* polar Pca2₁ ZrO2 containing Gd on 12.5% of cation sites together with compensating O-site vacancies on 3.12% of O sites, (111) film, 0% biaxial strain, one Zr28Gd4O62 SQS: r²SCAN+rVV10 (remark: not checked against measurements; a more distorted form of the stress-free polar phase is lower) lattice constant a 5.290 Å, lattice constant b 5.115 Å, lattice constant c 5.174 Å